{"formula": "m-hafnium oxide", "case": "copper at an interstitial site complexed with sulfur replacing oxygen (Cu_i–S_O), charge -1, on the O site with 3 Hf at 2.04 to 2.14 Å, atom: S with 4 Hf at 2.38 to 2.69 Å, 1 Cu at 2.49 Å and 7 O at 2.57 to 3.00 Å, part of the defect", "xc": "HSE06 ΔSCF on r2SCAN geometries", "remark": "such values missed their lab check, which had only other elements", "core-level S 2p binding-energy shift (relative to S on O's site at charge 0) [eV]": -0.23}
{"formula": "gallium zinc oxide (amorphous, 1 Ga per 1 Zn)", "case": "Ga atom (with a share of the trapped electrons; neighbours O at 1.88 and 1.92 Å; H at 1.69 Å; nearest metal Ga at 2.47 Å; 1.09 Å from the defect) at an O vacancy holding one H (charge -1; as H on metal; the missing O was bonded to 2 Ga and 2 Zn; nearest metals Ga at 1.1 Å, Ga at 1.7 Å, Zn at 2.3 Å, Zn at 2.4 Å and Zn at 3.5 Å)", "xc": "HSE06 on r2SCAN geometries", "remark": "such values missed their lab check; a learned potential made the glass; metals trap two of the electrons", "quadrupole coupling C_Q of ⁷¹Ga [MHz]": 14.0, "field-gradient asymmetry η": 0.52}